Computed values

Calculations on Ti2Te2S (space group P21/m) with DFT (r2SCAN) yield an elastic constant (C46) of 1.2 GPa.
With DFT (r2SCAN), we obtain for Mg2PdSi2 (space group P4/mbm) an elastic constant (C11) of 181 GPa, an elastic constant (C12) of 81.7 GPa, an elastic constant (C13) of 53.0 GPa, an elastic constant (C33) of 152 GPa, an elastic constant (C44) of 7.6 GPa and an elastic constant (C66) of 71.0 GPa.
With DFT (r2SCAN), we obtain for YSc2CuAl3Ge2 (space group Amm2) an elastic constant (C11) of 181 GPa, an elastic constant (C12) of 54.5 GPa, an elastic constant (C13) of 67.2 GPa, an elastic constant (C22) of 174 GPa, an elastic constant (C23) of 58.0 GPa and an elastic constant (C33) of 155 GPa.
Calculations on the La-Mg-Zn-Ga compound La2MgZn3Ga4 (space group P-4m2, No. 115) with DFT (r2SCAN) yield an elastic constant (C11) of 122 GPa, an elastic constant (C12) of 34.8 GPa, an elastic constant (C13) of 56.8 GPa, an elastic constant (C33) of 110 GPa, an elastic constant (C44) of 56.3 GPa and an elastic constant (C66) of 48.5 GPa.